Simulation summary

* triclinic Cu3H2Si4CO14 (space group P-1): r2SCAN+U+rVV10 formation energy -2.04 eV/atom
* orthorhombic Sc2RhSb (space group Cmcm): r2SCAN meta-GGA formation energy -0.84 eV/atom
* tetragonal LiSrCuO2 (space group I4/mmm): r2SCAN meta-GGA formation energy -1.77 eV/atom
* rhombohedral PtTe (space group R-3m): r2SCAN meta-GGA formation energy -0.38 eV/atom
* monoclinic PbMgCd4O2(OH)6F4 (space group Pm): r2SCAN+rVV10 formation energy -1.68 eV/atom
* monoclinic Ca2PdZrO6 (space group P21): r2SCAN meta-GGA formation energy -2.62 eV/atom
* tetragonal BaZnO (space group P4/nmm): r2SCAN meta-GGA formation energy -1.69 eV/atom
* monoclinic ScAl4Bi4 (space group Pm): r2SCAN+rVV10 formation energy -0.15 eV/atom
* rock-salt zinc oxide (space group Fm-3m): r2SCAN+U formation energy -1.61 eV/atom; vs expt.: ZnO (P63mc): formation enthalpy = -83.17 kcal/mol (powder, 298 K, inactive, BET 0.5 m2/g)
* monoclinic FeGa2AlN4 (space group P21): r2SCAN meta-GGA formation energy -0.72 eV/atom
* Sr4CuO5 (space group Pmmn): r2SCAN meta-GGA formation energy -2.57 eV/atom
* orthorhombic YPtGe (space group Imm2): r2SCAN meta-GGA formation energy -1.21 eV/atom
* monoclinic Ca2(CN2)Cl2 (space group C2/m): r2SCAN meta-GGA formation energy -1.78 eV/atom
* triclinic Mg3Pd5Ti3O19 (space group P-1): r2SCAN+U formation energy -1.88 eV/atom
* rhombohedral ScTiN2 (space group R-3m): r2SCAN meta-GGA formation energy -2.06 eV/atom
* orthorhombic BaAl2O3(TeO3) (space group P212121): r2SCAN meta-GGA formation energy -2.67 eV/atom